Computed values

According to r²SCAN+rVV10, the ligand transfer F* + AlF(CH3)2 → CH3* + AlF2(CH3), which hands CH3 to a top Si atom (originally bonded to 3 O and 1 F) on F-covered α-cristobalite SiO2(101), 4.9 F per nm² (cell area 1.63 nm²) (remark: not checked against measurements) has an adsorption energy of the reactant in the initial state, negative when bound of -0.62 eV, an overall reaction energy, separated reactants to separated products of -0.60 eV, a reaction energy to the adsorbed products, referenced to the separated reactants, excluding desorption of -1.24 eV and an energy of the desorbed gaseous product relative to its adsorbed state of 0.64 eV.